DFT results

According to r2SCAN+rVV10, BCl3 adsorbed on bare Pt(111) (coverage 0.94 per nm², intact) has a shortest bond from adsorbate Cl to surface Pt of 2.44 angstrom, a shortest bond from adsorbate B to surface Pt of 2.08 angstrom and a largest-magnitude change in B-Cl bond length on adsorption (signed) of 0.189 angstrom.